Formula; Symmetry; System; Method; Remark; Surface formation energy [J m⁻²]
(100) HfTi2C3 surface; I4/mmm, No. 139; 9.4 Å slab; DFT-PBEsol; -; 3.7
RhNiSi4; R-3m; (11-20) surface, 5.8 Å film; DFT-HSE06; doubtful: it includes the strain energy of another functional's geometry; 1.5
(11-20) RbLiGeF6 surface; P312, No. 149; 7.8 Å slab; DFT-PBEsol; -; 0.6
(100) WPt3 surface; Pmmn, No. 59; 9.1 Å slab; PET-OMAD-S (machine-learned potential); -; 2.1
AgCdInSe3; Cm; (010) surface, 6.4 Å film; r²SCAN+SOC; doubtful: it includes the strain energy of another functional's geometry; 0.4
(010) W3B surface; Cmcm, No. 63; 13.8 Å slab; DFT-r2SCAN; -; 3.3
(110) Au5Cu surface; P4/mmm, No. 123; 6.1 Å slab; EAM (force field); -; 1.3
(11-20) AuAg4In surface; P3m1, No. 156; 8.9 Å slab; DFT-r2SCAN; -; 0.8
(010) Ba2N2F surface; C2/c, No. 15; 4.1 Å slab; DFT-r2SCAN; -; 0.7
(100) HfGaAl surface; P4/nmm, No. 129; 9.6 Å slab; OFR2; doubtful: it includes the strain energy of another functional's geometry; 1.8
Sr5Ca; Pmmn; (010) surface, 12.5 Å film; DFT-r2SCAN; -; 0.5
Sr2LaF8; Immm; (001) surface, 12.1 Å film; DFT-HSE06; doubtful: it includes the strain energy of another functional's geometry; 0.6
(010) Sc6PtSe5 surface; C2/m, No. 12; 11.5 Å slab; DFT-r2SCAN; -; 0.9
(001) LiVSi2O6 surface; C2/c, No. 15; 4.9 Å slab; DFT-PBEsol; -; 1.5
(100) UAsS surface; I4/mmm, No. 139; 3.8 Å slab; CHGNet 0.3.0 (machine-learned potential); -; 0.6
(110) MgSc3Ru2 surface; P4/mmm, No. 123; 9.1 Å slab; DFT-PBEsol; -; 1.7
(010) ScHf2Zr3N6 surface; C2/m, No. 12; 14.4 Å slab; DFT-r2SCAN; -; 3.1
(010) RbKN4 surface; C2/m, No. 12; 6.7 Å slab; DFT-PBEsol; -; 0.2
Ni3Cu5In4; P-3m1; (10-10) surface, 11.1 Å film; r²SCAN+rVV10; -; 1.6
Ti2Ta; P6/mmm; (10-11) surface, 11.3 Å film; DFT-PBEsol; doubtful: the cells may differ in a second way, such as a distortion that only some of them made, so their differences needn't come from the stated change; 2.2
(001) V2O3 surface; C2/m, No. 12; 12.9 Å slab; DFT-r2SCAN; doubtful: the cells may be in different spin or electronic states, so their differences needn't come from the stated change; 0.0
(110) Ti2W surface; I4/mmm, No. 139; 13.5 Å slab; SevenNet-l3i5 (machine-learned potential); -; 1.8
(100) BaAl2Sn2 surface; P4/nmm, No. 129; 7.6 Å slab; r²SCAN+SOC; -; 0.5
(100) SrLaNiO4 surface; I4mm, No. 107; 3.8 Å slab; DFT-r2SCAN; -; 1.0
(110) Zr3Nb2N5 surface; C2/m, No. 12; 12.0 Å slab; DFT-r2SCAN; -; 2.3
BaCaF2; R-3m; (10-10) surface, 6.3 Å film; DFT-HSE06; doubtful: it includes the strain energy of another functional's geometry; 0.5
(110) Mn2ZnGa surface; Fm-3m, No. 225; 4.1 Å slab; PET-OMat-S (machine-learned potential); -; 1.3
(001) ZrBi surface; P4/nmm, No. 129; 18.8 Å slab; DFT-HSE06; doubtful: it includes the strain energy of another functional's geometry; 0.2
W4Mo3; C2/m; (001) surface, 10.4 Å film; EAM (force field); -; 3.3
(101) MgZr5Zn4 surface; P4/mmm, No. 123; 13.0 Å slab; DFT-PBEsol; -; 1.8
ScPtGe; Pnma; (001) surface, 7.4 Å film; DFT-PBEsol; -; 1.8
(100) HfVO4 surface; C2/m, No. 12; 6.0 Å slab; DFT-PBEsol; -; 0.6